ScBa$_3$Te$_2$S$_3$ (10$\bar{1}$1) [P6$_3$/mcm]; r2SCAN+rVV10; specific surface energy 0.66 J/m²